{"compound": "maximum microcline (KAlSi3O8)", "method": "diffusion Monte Carlo on cohesion (with LDA's fixed nodes)", "E_coh (DMC) [eV atom⁻¹]": 6.29, "experiment": "cohesive energy = 5.8108 eV per atom (microcline, 298 K, thermochemical)"}
{"compound": "CaMg3O4", "space_group": "Cmmm", "method": "diffusion Monte Carlo on cohesion (with LDA's fixed nodes)", "E_coh (DMC) [eV atom⁻¹]": 5.14}